First-principles data

GaAs (F-43m) with 6.25% of the As atoms replaced by Se (1.4×10²¹ cm⁻³) (neutral impurities periodically arranged on sites of -43m symmetry, cell dimensions from r2SCAN for the undoped crystal) was studied in DFT (r2SCAN) (remark: not checked against measurements), where its mean nearest-neighbour distance of selenium equals 2.556 Å, its Se off-center displacement equals 0.00 Å and its average bond length of the replaced host atom before doping equals 2.454 Å.
Within DFT (r2SCAN), InGaZnO4 (R3m) with Se on 2.78% of the O sites (1.4×10²¹ cm⁻³) (crystal with Ga and Zn in separate layers, periodic array of neutral dopants, site beside 1 Ga and 3 Zn, at the undoped r2SCAN lattice, site symmetry m) (remark: not checked against measurements; the cell's shape limits the site symmetry; another form is close in energy, and other methods may prefer it) is found to have a mean nearest-neighbour distance of selenium of 2.325 Å, a shortest nearest-neighbour bond length at the selenium atom of 2.313 Å, a d_max(Se–NN) of 2.356 Å, a Se off-center displacement of 0.26 Å and an average bond length of the replaced host atom before doping of 1.988 Å.